DFT results

formula  space group  functional  remark  energy of mixing from HfTiAl2 and ZrTiAl2 in the P4/mmm structure [meV/atom]
HfZr<sub>2</sub>Ti<sub>3</sub>Al<sub>6</sub>  C2/m  WC  doubtful: it includes the strain energy of another functional's geometry  0.080